monoclinic LiPr₂IrO₆ [P2₁/c] by r2SCAN meta-GGA (remark: 4f levels left out) -> computed least direct gap 0.20 eV